Formula, Symmetry, Case, Functional, Result
CaB2, P6/mmm, spin-orbit: if heavy, linear response in r²SCAN, electron-phonon interaction constant λ 1.15
cubic FSSn, P213, -, r²SCAN, "average interband ε2 from 800 to 2500 nm 10.1; volume-normalized absorption cross-section of a small spherical particle in water, averaged over λ = 700–1350 nm 13.1 μm² per μm³; volume-normalized absorption cross-section of a small spherical particle in water, averaged over λ = 400–700 nm 1.9 μm² per μm³"
CaCu3O4, Pm-3n, -, "r²SCAN+U with the gap of HSE06, with independent particles", film k at 248 nm 0.74; n_film(248 nm) 2.21
monoclinic As8HgMg11, C2, -, r²SCAN+rVV10, bulk modulus B 55 GPa